With HSE06, we obtain for Mg2Cd2S3Se [Cm] an a of 15.21 angstrom, a cell length b of 4.143 angstrom, a cell parameter along the c axis of 7.168 angstrom, a ρ of 3.739 g/cc, a ⟨dNN⟩ of 2.501 angstrom and a β (conventional cell) of 118.1 °.